DFT results

vdW-DF3-opt1 predicts that fluorine [I4/mmm, #139] has a near-Fermi-level density of states (DOS, window half-width ≈ 0.2 eV) of 0.546 states/eV per atom and a mean Fermi velocity ⟨v_F⟩ of 6.813 10⁵ m/s.